optPBE-vdW predicts that Cu substituting for Ag in Au5Ag in P4/mmm (1 in 4) has a DOS near EF (about ±0.4 eV) of 0.299 states/eV per atom. r²SCAN predicts that Pd12AuBi3 intermetallic in No. 123 has a DOS near EF (about ±0.4 eV) of 0.472 states/eV per atom. PBEsol predicts that Ni substituting for Pt (4-fold site) in Y2Pt3ZnGa4 in C222 (1 in 9) has a DOS near EF (about ±0.4 eV) of 0.493 states/eV per atom. v2-sregTM gives a neutral Nb-site vacancy (site 1 of 2) in Hf2Nb2WC5 (hafnium niobium tungsten carbide) in No. 160 (40-site supercell) a DOS near EF (about ±0.4 eV) of 0.218 states/eV per atom. HSE06 gives Ag substituting for Cu in RuCu2Al6 in P-3m1 (1 in 8) a DOS near EF (about ±0.4 eV) of 0.301 states/eV per atom. SG4 predicts that Ag2Ga3Al6 intermetallic in No. 166 has a DOS near EF (about ±0.4 eV) of 0.352 states/eV per atom. MS-PBEl predicts that a neutral Si antisite on the C site (next to 3 Mo and 3 Ti) in Ti2MoC2Si in No. 186 (48-site supercell) has a DOS near EF (about ±0.4 eV) of 0.316 states/eV per atom. HSE06 gives a neutral Zn-site vacancy in SrZn2Al6 intermetallic in No. 123 (36-site supercell) a DOS near EF (about ±0.4 eV) of 0.356 states/eV per atom. HSE06 predicts that a neutral interstitial N atom in SrAg3Al2 intermetallic in No. 63 (24-site supercell) has a DOS near EF (about ±0.4 eV) of 0.288 states/eV per atom. PBEsol predicts that a neutral Ag-site vacancy (site 5 of 7) in Au3Ag7In2 intermetallic in No. 156 (48-site supercell) has a DOS near EF (about ±0.4 eV) of 0.323 states/eV per atom. HSE06 gives Al substituting for Mg (next to 3 Ir and 5 Rh) in Mg4IrRh3 in R-3m (1 in 16) a DOS near EF (about ±0.4 eV) of 0.355 states/eV per atom. HSE12s predicts that a Zr-for-Pt substitution in L12 TiPt3 in No. 221 (doped with 3.7% zirconium) has a DOS near EF (about ±0.4 eV) of 0.376 states/eV per atom. r2SCAN+SOC predicts that a neutral La-site vacancy (next to 8 La and 4 Sn) in La6SnGe (lanthanum tin germanide) in No. 123 (32-site supercell) has a DOS near EF (about ±0.4 eV) of 1.129 states/eV per atom. r²SCAN predicts that Ca4Pd2CuAgP4 in No. 44 has a DOS near EF (about ±0.4 eV) of 0.261 states/eV per atom and an E_mix (ref. Ca2PdCuP2 and Ca2PdAgP2, both P-6m2) of -5.617 meV/atom. r²SCAN predicts that As substituting for Sb in Hf4AlC2Sb in P-6m2 (1 in 4) has a DOS near EF (about ±0.4 eV) of 0.345 states/eV per atom. optPBE-vdW gives a neutral Cs vacancy in CsAgF3 in Cmmm (30-atom cell) a DOS near EF (about ±0.4 eV) of 0.249 states/eV per atom.